Simulation summary

* HfH2Te [R3m], gap: HSE06, wavelength: 1550, thickness: 500: r2SCAN+rVV10 with independent particles and HSE06's gap, at 1550 nm refractive index at 1550 nm, if that lies below the direct gap 4.236, birefringence at 1550 nm, if that lies below the direct gap 0.795